With DD-r2SCANH, we obtain for a neutral C_{N} center in AgNCO (space group P2_1/m, #11) (32-atom cell) a theoretical energy of the lowest unoccupied state relative to the highest occupied state of 2.428 eV, a total spin moment ms of the cell of 1 Bohr magnetons and a maximum spin magnetic moment on a single atom of 0.207 Bohr magnetons.
Calculations on RbLiZnS2 (space group I-4m2, #119) with r2SCAN yield a theoretical bandgap of 3.1 eV.
Calculations on a neutral V_{Lu} center in a sheet of LuScS2Br2 (36-atom cell) with r2SCAN (remark: doubtful) yield a vacuum work function of 7.1 eV.
Calculations on Li4SeO5 (space group C2/c, #15) with SevenNet-l3i5 (machine-learned potential) yield a formation energy of -1.6 eV per atom.
Calculations on an As_{Nb} center in body-centered cubic Nb (3.12% As) with r2SCAN yield a DOS within ~0.4 eV of EF of 1.214 states/eV per atom.
Calculations on a neutral V_{Sn} center (site 2 of 3) in ordered Sn0.3Si0.7 (space group Imm2, #44) (30-atom cell) with HISS yield a DOS within ~0.4 eV of EF of 0.062 states/eV per atom.
Calculations on a (11-20) thin film of RbCrVCl6 (about 9 Å thick) with r2SCAN yield a net spin moment of 0.7 μB/atom.
Calculations on K2TaNbO6 (space group Imm2, #44) with EV93 yield an electron band mass of 0.52 m0.
With r2SCAN+rVV10, we obtain for the (010) facet of Fe4Co (space group Fmmm, #69) (7.9 Å film) a surface energy per unit area of 2.9 J m⁻².
With PBEsol, we obtain for ZrCoGe (space group P4/nmm, #129) (remark: without LO-TO splitting) a highest-frequency Γ mode without LO–TO splitting of 296 1/cm.
Calculations on Au3In3S3Te2Se (space group Cm, #8) with GAM (remark: doubtful: this method may have relaxed the cell to another structure than the given one) yield a DOS within ~0.4 eV of EF of 0.278 states/eV per atom and a mixing enthalpy with respect to R3m AuInSTe and R3m AuInSSe of -1.697 meV/atom.
Calculations on VMoAs4 (space group Cm, #8) with BEEF-vdW (remark: doubtful: it includes the strain energy of another functional's geometry) yield a formation energy of -0.3 eV per atom.